Simulation summary

Crystal & Space group & Case & Functional & Remark & Result \\
\hline
Ca$_{2}$TeCl$_{2}$ & P$\bar{3}$m1 & - & HSE06+D3(BJ) & doubtful & harmonic mean of the directional hole effective masses 0.583 m₀ \\
Al$_{2}$Se$_{3}$ & Pna2$_{1}$ & -1.6% uniaxial deformation along [100] & PBEsol & - & harmonic mean of the directional hole effective masses 0.321 m₀; strain energy E$_{s}$ 1.733 meV atom⁻¹; uniaxial stress (tension positive) -1.550 GPa \\
C$_{6}$H$_{2}$Br$_{2}$N$_{2}$O & P2$_{1}$2$_{1}$2$_{1}$ & 1 GPa & rVV10 & doubtful: two programs disagree under rVV10 & harmonic mean of the directional hole effective masses 6.843 m₀ \\
Au$_{2}$CdSiSe$_{4}$ & Pmn2$_{1}$ & - & r2SCAN & doubtful & harmonic mean of the directional hole effective masses 0.659 m₀ \\
Cu$_{4}$P$_{3}$S$_{4}$ & P$\bar{1}$ & lattice parameters set to Cu$_{4}$P$_{3}$Se$_{4}$ values & r2SCAN & - & harmonic mean of the directional hole effective masses 1.350 m₀ \\
CF-type CaAl$_{2}$O$_{4}$ & - & 8 GPa & PBEsol & - & harmonic mean of the directional hole effective masses 1.283 m₀ \\
Rb$_{3}$K$_{2}$LiAs$_{2}$ & R$\bar{3}$m & - & TASK & doubtful & harmonic mean of the directional hole effective masses 2.493 m₀ \\
AgCN & R3m & +0.5% biaxial strain parallel to (11$\bar{2}$0) & r²SCAN+D3(BJ) & doubtful: it relaxed to a cell whose proportions differ from the given one's by over 8% & harmonic mean of the directional hole effective masses 1.375 m₀; strain energy E$_{s}$ 0.493 meV atom⁻¹; mean in-plane normal stress in the tension-positive convention 1.084 GPa \\
ZnSnSe$_{3}$ & R$\bar{3}$ & - & PBEsol & doubtful: the gap is so narrow that the bands may be inverted & harmonic mean of the directional hole effective masses 0.367 m₀ \\
SnC$_{2}$N$_{4}$ & Pn$\bar{3}$m & - & r²SCAN+rVV10 & doubtful & harmonic mean of the directional hole effective masses 1.909 m₀ \\
C$_{6}$H$_{12}$N$_{2}$O$_{4}$Sn & C2/c & - & optB88-vdW & doubtful & harmonic mean of the directional hole effective masses 4.609 m₀ \\
Zn$_{2}$SeTe & P3m1 & - & r2SCAN & - & harmonic mean of the directional hole effective masses 0.324 m₀ \\
alpha-WCl$_{6}$ & - & under +4.5% shear between [1$\bar{1}$00] and [11$\bar{2}$0] & LDA & doubtful & harmonic mean of the directional hole effective masses 3.673 m₀ \\
Li$_{2}$AgF$_{3}$ & P$\bar{3}$m1 & 6 GPa & PBEsol & doubtful & harmonic mean of the directional hole effective masses 2.317 m₀ \\
α-NiMoO4 & C2/m & +0.8% biaxial strain in the (100) plane & r2SCAN & doubtful & harmonic mean of the directional hole effective masses 4.111 m₀ \\
SrCaZr$_{2}$O$_{6}$ & P4/mmm & - & WC & doubtful & harmonic mean of the directional hole effective masses 1.275 m₀ \\